First-principles data

r2SCAN run on Th5Ge4As (No. 87) finished: quadrupole coupling size (As) = 7.77 MHz, highest NQR line (As) = 3.89 MHz
r2SCAN run on TaAu2Zn (P4/mmm) finished: quadrupole coupling size (Zn) = 0.806 MHz, highest NQR line (Zn) = 0.242 MHz